Crystal; Space group; Functional; Formation energy [eV/atom]
CuAgAl2Te4; I-4; mBEEF; -0.46